DFT results

Within r2SCAN on HSE06 geometries, Cu on Ga's site in zinc-blende GaP in F-43m (charge -1, spin 1/2, about C1 symmetry, nucleus: P with 1 Cu at 2.29 Å and 3 Ga at 2.33 to 2.36 Å, 2.29 Å from the atom with the most spin) (remark: the isotropic part lacks core polarization) is found to have an isotropic hfcc a(³¹P) of 104 MHz and a dipolar ³¹P hyperfine coupling T (A∥ = A<sub>iso</sub> + 2T) of 35.3 MHz.

One B atom captured by the Ni monovacancy in Ni<sub>2</sub>Al<sub>3</sub> in P-3m1 (B next to 8 Al and 3 Ni) was studied in r2SCAN, where its q<sub>Bader</sub>(B) equals -2.06 e and its QTAIM atomic basin volume of B equals 18.7 Å^3.